| Compound | Symmetry | System | Functional | Remark | Result |
|---|---|---|---|---|---|
| hexagonal La2O3 | P-3m1 | Hf on La's site next to interstitial H, charge -1, spin 1/2, about Cs symmetry, nucleus: H with 1 Hf at 2.10 Å and 4 La at 2.53 to 2.90 Å, part of the defect, 5.99 Å from the atom with the most spin | PBEsol on HSE06 geometries | a lower, rearranged state exists; the cell is far too small for this state | ¹H isotropic hyperfine coupling constant 4.63 MHz; electron–nuclear dipolar coupling A_dip of ¹H (A∥ = A_iso + 2A_dip) 0.34 MHz; atomic spin population (Voronoi partitioning) 0.002 electrons |
| selenium-substituted ZnO in the layered hexagonal structure held planar, with 8.33% of anion sites occupied by Se | - | stress-free, Zn48O44Se4 cell | HSE06 on r2SCAN+rVV10 geometries | not checked against measurements | valence-band maximum relative to that of the wurtzite phase, aligned at the anions -0.02 eV; CBO with respect to the wurtzite phase (anion-aligned, positive if higher than in wurtzite) 0.01 eV |
| Ru | Fm-3m | under a constant hydrostatic tension of 2 GPa, in shear on (111) along [11-2], other stresses relaxed, stress and strain counted from the hydrostatic state | PBEsol | not checked against measurements; in r2SCAN an instability sets in before the peak | ideal shear strength (first maximum of the true stress) 24.2 GPa; engineering shear strain at peak shear stress 21 % |
| pristine Co(0001) | - | In atom (bonded to 3 Co of the surface) of reacted InCl3 (split into In (on Co) and 3 × Cl (on Co)), coverage 1.19 per nm² | RPBE ΔSCF on r2SCAN+rVV10 geometries | its lab check passed, but had no case like this; its calibration, in a metal, may not carry over; other products may be lower | In 3d5/2 core-level binding energy (CLBE, Fermi-level reference, aligned to one measured peak) 443.90 eV |
| dimerized Si(100)-(2×1) slab with one Si–NH₂ and one Si–H bond per dimer (all Si–NH₂ on the same side of the row) | - | band of the wag of NH2 bonded to Si (2 modes per cell) at the reacting site after the step N-H* + HfCl4 → N-HfCl3* + HCl, 1.2 nm² cell | r2SCAN+rVV10 | the product may have lower forms | harmonic freq. (intensity-weighted avg.) 485 cm⁻¹; ν̃_harm with H replaced by ²H 400 cm⁻¹ |
| baddeleyite (zirconium(IV) oxide) | - | Ca(Zr)–V(O) center, charge +1, spin 1/2, on the O site with 3 Zr at a mean 2.09 Å, about C1 symmetry, nucleus: Ca with 6 O at 2.21 to 2.33 Å, part of the defect, 2.27 Å from the atom with the most spin | PBEsol on HSE06 geometries | this charge is never the stable one | C_Q(⁴³Ca) -5.79 MHz; atomic spin population (Voronoi partitioning) 0.000 electrons |
| O vacancy with added 2 H near the interface of SiO2 on the polar faces of 4H-SiC | - | 0.7 Å into the amorphous SiO2 from interface 2, the C face, (000-1), of 4H-SiC against SiO2 | r2SCAN | one site in one model; one charge is only metastable; the passivant doesn't stay bonded at the defect; its depth differs with its charge; the same calculation in HSE06 missed its lab check | +2/0 trap level above the valence band edge of 4H-SiC -1.12 eV; +1/0 trap level above the valence band edge of 4H-SiC -3.43 eV |
| gaseous Ti(CH2tBu)Cl3⁻ | - | doublet, anion of: trichloro(neopentyl)titanium | ωB97X-D3(BJ) | - | largest ∠Cl–Ti–Cl 115 degrees |
| Mn_1 on Os(0001) | - | - | PBEsol | the same calculation in r2SCAN+rVV10 missed its lab check on barriers | ΔE_hop, easy direction 0.260 eV |
| amorphous HfO2 on amorphous In2O3 | - | In atom (bonded to 5 O at 2.08 to 2.15 Å; 3.3 Å from the defect's centre; 1.4 Å into the amorphous In2O3 from the interface) at an O vacancy with 2 La in place of 2 Hf beside it (charge +2; 1.5 Å into the amorphous HfO2 from the interface) in a stack | PBEsol ΔSCF on HSE06 geometries | atoms' shifts narrowly missed their lab check; one small model of the interface; includes a wider rearrangement of the stack | defect-induced shift in the In 3d binding energy of the same atom 0.26 eV; initial-state contribution to the In 3d core-level shift relative to the same atom without the defect 0.28 eV; final-state contribution to the In 3d core-level shift relative to the same atom without the defect -0.02 eV |
| pristine Rh(111) | - | surface Rh atom (bonded to 9 Rh, and to I and Ti of the adsorbate; 0.1 Å above the adsorbate-free surface's top heavy atom; one of 3 alike) beside reacted TiI4 (split into I3Ti (on Rh) and I (on Rh)), coverage 1.01 per nm² | RPBE ΔSCF on r2SCAN+rVV10 geometries | its lab check passed, but had no case like this; other products may be lower | Rh 3d5/2 core-level binding energy (CLBE, Fermi-level reference, aligned to one measured peak) 306.94 eV; Rh 3d5/2 chemical shift referenced to the substrate's own Rh 3d5/2 line -0.28 eV |
| complex formation equilibrium [Rh(H₂O)₆]³⁺ + C₂H₇NO ⇄ [Rh(C₂H₇NO)(H₂O)₄]³⁺ + 2 H₂O in aqueous medium | - | ligand, in any protonation state: ethanolamine | ωB97M-V/C-PCM//B3LYP-D4 with no outer waters | the same calculation in ωB97M-V/SMD missed its lab check; a structure keeps a stray imaginary mode | log stability constant (log₁₀ K) at 25 °C 22.4 |
| In dangling bond (backed by two As and one O) with added OH near the interface of Al2O3 on In-terminated InAs(001) | - | 0.5 Å into the InAs from interface 2, the lower cation-terminated (001) face of InAs against Al2O3 | HSE06 | one site in one model; shallow levels aren't counted; a lower structure may be missing; the passivant also bonds to other atoms | stable charge from the valence band maximum to the conduction band minimum of InAs 0.00 e |
| uncoated ZrN(100) substrate | - | ordered monolayer of the amine C12H27N (R-NH2 → RNH2*, R = dodecyl) | optB88-vdW on rev-vdW-DF2 geometries | this kind of calculation missed its lab check | SAM packing density with the lowest energy per adsorbate (3.18 vs 3.82 vs 4.77) 3.18 molecules/nm² |
| the reaction N2O* → NO* + N* on Mo(110) precovered with 1.7 C6H6 per nm² | - | 1.75 nm² cell | harmonic transition-state theory on optB88-vdW//rev-vdW-DF2 | the same calculation in rev-vdW-DF2 missed its lab check on clean surfaces' barriers; the barrier may be too high, as the path starts above the reactants' lowest state; the layer rearranges into a higher form than its reference, and a lower one may exist; a lower path, on which other bonds change too, may exist | log10 of the reverse rate constant in s⁻¹ at 300 °C, per site at unit coverages -13.0; log10(reaction probability per collision from the gas) at 300 °C, site blocking by the layer ignored 0.0 |
| uncoated NiAl(110) substrate | - | ordered monolayer of the phosphonic acid C11H25O4P (R-PO(OH)2 → RPO3H* + ½ H2, R = 11-hydroxyundecyl), 4.33 molecules per nm², 1 per cell | BEEF-vdW on rev-vdW-DF2 geometries | this kind of calculation missed its lab check; such changes were mostly too negative | change in work function after coating (Δφ) -1.76 eV |
| trigonal ditantalum carbide | P3̄m1, trigonal | Ti(Ta) defect | r2SCAN | not checked against measurements | solution energy of Ti relative to bulk Ti and bulk Ta -0.25 eV |
| ZrF₄ in the amorphous phase | - | ligand transfer F* + Si(CH3)4 → CH3* + SiF(CH3)3, which hands CH3 to a top Zr atom (originally bonded to 6 F), 1.39 nm² cell | r2SCAN+rVV10 | one site of one small amorphous model | r(C-Zr) at the TS, bond formed 2.31 angstrom; r(Si-F) at the TS, bond formed 1.95 angstrom; Si-C separation at the saddle point (bond broken in the reaction) 2.50 angstrom; F-Zr separation at the saddle point (bond broken in the reaction) 2.06 angstrom; lower limit of the imaginary vibrational frequency at the transition state 215 cm⁻¹ |
| out-diffusion of H toward the Si/Ti-terminated C54 TiSi₂(131) surface | - | axes a < b < c, the most weakly bound atom of an adsorbed layer of 9.5 H atoms/nm² (7 per cell), with the others left on the surface, from its most stable site up to 2.15 Å deep to that on the surface, no tunneling | rev-vdW-DF2 + harmonic transition-state theory | not checked against measurements | log₁₀[k(200 °C)/s⁻¹] 10.7; log₁₀[k(300 °C)/s⁻¹] 11.1; log₁₀[k(400 °C)/s⁻¹] 11.4 |
| W diffusion along the coincidence-site-lattice interface between Ru(0001) and N-terminated TiN(111) | - | matched at 16:13 surface cells, rotated by 13.9°, TiN strained by 0.3% and 0.3% | PBEsol | the same calculation in r2SCAN missed its lab check; an idealized interface | E(substitutional W) − E(most stable W state there) 0.00 eV; energy of the W–vacancy pair on the Ru lattice sites above the W ground-state configuration there 1.07 eV |
| cubic trimolybdenum silicide | Pm3̄n, cubic | Clᵢ diffusion | RPBE on rescaled r2SCAN geometries | not checked against measurements; one hop wasn't confirmed by a DFT saddle, so a barrier may be higher | migration barrier for 3D diffusion without ZPE correction 0.20 eV; ZPE-corrected 3D migration barrier (ZPE from r2SCAN) 0.18 eV |
| gaseous Ru(PF3)2 | - | name: bis(trifluorophosphine)ruthenium | G0W0@ωB97X-D3(BJ)//ωB97X-D3(BJ) | not checked against measurements; a ground state's spin is unsure | binding energy of occupied level 7 counted down from the HOMO, degenerate levels counted once 13.5 eV; binding energy of occupied level 8 counted down from the HOMO, degenerate levels counted once 13.5 eV; binding energy of occupied level 9 counted down from the HOMO, degenerate levels counted once 15.4 eV; binding energy of occupied level 10 counted down from the HOMO, degenerate levels counted once 15.8 eV; binding energy of occupied level 11 counted down from the HOMO, degenerate levels counted once 17.0 eV; binding energy of occupied level 12 counted down from the HOMO, degenerate levels counted once 18.2 eV |
| PH₂ on a tetragonal MoSi₂(110) surface terminated by both Mo and Si atoms | - | - | RPBE//rev-vdW-DF2 | the same calculation in rev-vdW-DF2 missed its lab check | formation energy (reference species: PH₃(g), H₂(g)) -0.68 eV |
| Al(Me-amd)Cl2 adsorbed on Al/Cu-terminated η2-CuAl(001) (axes b < c < a) | - | Me-amd: N,N'-dimethylacetamidinate | detailed balance with unit sticking on optB88-vdW//rev-vdW-DF2 | the same calculation in rev-vdW-DF2 missed its lab check on binding energies | log10 k_des(200 °C) in s⁻¹ -2.4; log10 k_des(300 °C) in s⁻¹ 1.4; log10 k_des(400 °C) in s⁻¹ 4.1 |